adsorbed AlCl3 on the mixed Al/Ni-terminated (110) surface of NiAl with an ethylcyclopentadienyl (EtCp) precoverage of 3.0 per nm², surface cell area 1.64 nm²
functional: rev-vdW-DF2
longest Al-Cl bond length within the adsorbate: 2.17 Å